First-principles data

Hg2ZnSeTe2 (Cm, No. 8), (010) surface plane, slab thickness = 8.8 Å | PBEsol+D3 | valence band maximum below the vacuum level: 5.21 eV
tau-MnAl (P4/mmm, No. 123), Cd-for-Al substitution, 1 in every 16 substituted | DFT-r2SCAN | mean density of states in a window of roughly ±0.4 eV centred on E_F: 0.547 states/eV per atom | spin polarization around the Fermi energy: -37.56 % | maximum spin magnetic moment on a single atom: 3.064 μ_B
BeCdSSe (P3m1, No. 156), (11-20) surface plane, slab thickness = 9.5 Å | DFT-PBEsol | valence band maximum below the vacuum level: 5.44 eV
Sc2SnN, (11-20) thin film, thickness: approx. 10 Å, indexing: ordered cell, substitution: Lu for outermost Sc | DFT-r2SCAN | work function Φ: 3.08 eV
Ni3InSnSe2 (R-3m, No. 166) | DFT-r2SCAN | cell length a: 5.441 Å | c-axis length: 13.98 Å
Zr8N2O (C2/m, No. 12) | DFT-PBEsol | E_f: -1.28 eV per atom
Cs2Cd2SPo2 (C2/m), neutral Cd vacancy, 28-atom cell | DFT-HSE06 (remark: doubtful) | theoretical largest eigenvalue gap in the neighborhood of the Fermi level: 1.283 eV | M_tot per cell: 0.000 μ_B | maximum spin magnetic moment on a single atom: 0.076 μ_B
Bi6MoO12 (R-3, No. 148) | DFT-HSE06 | cell length a: 10.47 Å | c-axis length: 9.342 Å
Ge3Se4 (C2/m, No. 12), (010) surface plane, slab thickness = 3.7 Å | DFT-r2SCAN | work function Φ: 4.96 eV
Co2AuCu3Sn6 (P312, No. 149), (11-20) surface plane, slab thickness = 7.0 Å | DFT-r2SCAN | ⟨d_NN⟩: 2.523 Å | z_max − z_min of the slab's atomic positions: 5.605 Å | smallest interatomic separation: 2.493 Å
Au4Ag (C2/m, No. 12), Cd-for-Au substitution, 1 in every 24 substituted | DFT-r2SCAN | substitution energy E_sub: -0.48 eV
Janus SnSSe, freestanding sheet, 5 monolayers | DFT (LDA) (remark: doubtful) | valence band maximum below the vacuum level: 6.57 eV